Simulation summary

According to SG4, LaRhH6 (R-3m) has a volume of 8.7 Å³/atom.
At the hybrid DFT (HSE06) level, ZnH2CdO2Cl2 (P3m1) shows a volume of 14.4 Å³/atom.
At the PET-OMAD-S (machine-learned potential) level, MoIr2Al (P4/mmm) shows a volume of 14.0 Å³/atom.
At the DFT (r2SCAN) level, Ti2TaAu (Ama2) shows a volume of 16.8 Å³/atom.
According to BEEF-vdW, Nb2GaAl3 (R-3m) (at 3 GPa) has a volume of 15.5 Å³/atom.
At the PET-OMat-S (machine-learned potential) level, ordered In0.75Al0.25N (Cm) shows a volume of 15.3 Å³/atom.
At the PET-MAD-S 1.6+D3(BJ) (machine-learned potential) level, Ga4Al4TeSe7 (P3m1) (uniaxially strained by -1% along [11-20]) shows a volume of 25.1 Å³/atom.
According to r2SCAN+rVV10, PtNi2Si4 (R-3m) (at 9 GPa) has a volume of 12.9 Å³/atom.
According to optPBE-vdW, Y3HfCu2 (P4/mmm) has a volume of 22.9 Å³/atom.
According to r2SCAN+D3(BJ), RhO2 (R-3m) has a volume of 11.4 Å³/atom.
According to PET-OMat-S (machine-learned potential), Ga2BP3 (P3m1) (under biaxial strain of -0.75% in the (0001) plane) has a volume of 17.5 Å³/atom.
At the PBEsol+D3(BJ) level, SrMg2Bi2 (Fmmm) shows a volume of 28.6 Å³/atom.
At the SevenNet-0 (machine-learned potential) level, BaAuSi3 (I4mm) shows a volume of 21.1 Å³/atom.
At the DFT (PBEsol) level, SnTi2O (Cmmm) shows a volume of 15.3 Å³/atom.
At the HISS level, MgSnSe2 (R-3m) (at 2 GPa) shows a volume of 23.2 Å³/atom.
According to SCAN+rVV10, Zn2Al (Cmmm) has a volume of 14.7 Å³/atom.